Compound & Symmetry & Method & Result \\
\hline
trigonal AcNiSbH & P3m1, #156 & DFT-r2SCAN & electric field gradient V$_{zz}$ at Ac 5.92 ×10²¹ V/m²; actinium electric field gradient (EFG) asymmetry parameter 0.00; electric field gradient V$_{zz}$ at Ni 3.34 ×10²¹ V/m²; nickel electric field gradient (EFG) asymmetry parameter 0.00; absolute value of the nuclear quadrupole coupling constant of nickel 13.1 MHz; maximum nickel nuclear quadrupole resonance (NQR) frequency 6.54 MHz \\
tetragonal CuHg$_{2}$GaTe$_{4}$ & I$\bar{4}$2m, #121 & r2SCAN+rVV10 & electric field gradient V$_{zz}$ at Cu 1.23 ×10²¹ V/m²; copper electric field gradient (EFG) asymmetry parameter 0.00; absolute value of the nuclear quadrupole coupling constant of copper 6.53 MHz; maximum copper nuclear quadrupole resonance (NQR) frequency 3.27 MHz; electric field gradient V$_{zz}$ at Ga 1.29 ×10²¹ V/m²; gallium electric field gradient (EFG) asymmetry parameter 0.00 \\
Sr3GaAlSi2 & Imm2, #44 & DFT-r2SCAN & electric field gradient V$_{zz}$ at Ga -3.36 ×10²¹ V/m²; gallium electric field gradient (EFG) asymmetry parameter 0.56; absolute value of the nuclear quadrupole coupling constant of gallium 13.9 MHz; maximum gallium nuclear quadrupole resonance (NQR) frequency 7.30 MHz; electric field gradient V$_{zz}$ at Al 1.17 ×10²¹ V/m²; aluminum electric field gradient (EFG) asymmetry parameter 0.66 \\
monoclinic C$_{16}$H$_{9}$NO$_{6}$ & Pc, #7 & r2SCAN+rVV10 & electric field gradient V$_{zz}$ at N -2.62 ×10²¹ V/m²; nitrogen electric field gradient (EFG) asymmetry parameter 0.09; absolute value of the nuclear quadrupole coupling constant of nitrogen 1.30 MHz; maximum nitrogen nuclear quadrupole resonance (NQR) frequency 1.00 MHz \\
tetragonal LaNi$_{9}$Ge$_{4}$ & I4/mcm, #140 & DFT-r2SCAN & electric field gradient V$_{zz}$ at La 0.44 ×10²¹ V/m²; lanthanum electric field gradient (EFG) asymmetry parameter 0.00; absolute value of the nuclear quadrupole coupling constant of lanthanum 2.20 MHz; maximum lanthanum nuclear quadrupole resonance (NQR) frequency 0.472 MHz; electric field gradient V$_{zz}$ at Ge -4.72 ×10²¹ V/m²; germanium electric field gradient (EFG) asymmetry parameter 0.23 \\
Y4NiSeS2 & P2/m & DFT-r2SCAN & electric field gradient V$_{zz}$ at Ni -4.48 ×10²¹ V/m²; nickel electric field gradient (EFG) asymmetry parameter 0.67; absolute value of the nuclear quadrupole coupling constant of nickel 17.6 MHz; maximum nickel nuclear quadrupole resonance (NQR) frequency 9.40 MHz; electric field gradient V$_{zz}$ at Se 2.65 ×10²¹ V/m²; selenium electric field gradient (EFG) asymmetry parameter 0.45 \\
orthorhombic LiNpHfS$_{4}$ & Imma, #74 & DFT-r2SCAN & electric field gradient V$_{zz}$ at Li 0.02 ×10²¹ V/m²; electric field gradient V$_{zz}$ at Hf -9.08 ×10²¹ V/m²; hafnium electric field gradient (EFG) asymmetry parameter 0.18; absolute value of the nuclear quadrupole coupling constant of hafnium 740 MHz; maximum hafnium nuclear quadrupole resonance (NQR) frequency 158 MHz \\
trigonal Ba$_{3}$MgTaNbO$_{9}$ & P3m1, #156 & DFT-r2SCAN & electric field gradient V$_{zz}$ at Mg -0.119 ×10²¹ V/m²; magnesium electric field gradient (EFG) asymmetry parameter 0.00; absolute value of the nuclear quadrupole coupling constant of magnesium 0.571 MHz; maximum magnesium nuclear quadrupole resonance (NQR) frequency 0.171 MHz; electric field gradient V$_{zz}$ at Ta 2.62 ×10²¹ V/m²; tantalum electric field gradient (EFG) asymmetry parameter 0.00 \\